RuPbS4 (#65), keeping the RuPtS4 lattice by PBEsol => nearest-neighbor distance averaged over all atoms 2.258 Å, mean distance d_avg of the 6 nearest atoms from the Pb site 2.444 Å
BaFe2TiO6 (P4/mmm), on the lattice of BaFe2ZrO6 by PBEsol (remark: doubtful) => nearest-neighbor distance averaged over all atoms 2.006 Å, mean distance d_avg of the 12 nearest atoms from the Ti site 2.517 Å
Ga6InN7 (#166), keeping the Sc6InN7 lattice by PBEsol => nearest-neighbor distance averaged over all atoms 2.238 Å, mean distance d_avg of the 6 nearest atoms from the Ga site 2.231 Å
NiZn (P4/mmm), on the lattice of PdZn by PBEsol => nearest-neighbor distance averaged over all atoms 2.627 Å, mean distance d_avg of the 12 nearest atoms from the Ni site 2.707 Å
Mn3PdN (P-4m2), on the lattice of Mn3AgN by PBE => nearest-neighbor distance averaged over all atoms 2.125 Å, mean distance d_avg of the 12 nearest atoms from the Pd site 2.806 Å
Mg5ZnO6 (#12), ε_biax = +2% in the (001) plane, all other strains zero by PBE => nearest-neighbor distance averaged over all atoms 2.132 Å, shortest O–X distance (X in the first shell) 2.120 Å, d_max from O to its first coordination shell 2.205 Å
NbWO4 (#31), under +1.5% shear between [100] and [001] by r2SCAN => nearest-neighbor distance averaged over all atoms 1.985 Å, shortest O–X distance (X in the first shell) 1.962 Å, d_max from O to its first coordination shell 2.080 Å
TaReS4, two-dimensional crystal by PBEsol => nearest-neighbor distance averaged over all atoms 2.390 Å, vertical height h between the lowest and highest atoms 3.182 Å, cell parameter a 3.168 Å, b-axis length 5.485 Å, mean distance d_avg of the 6 nearest atoms from the Ta site 2.435 Å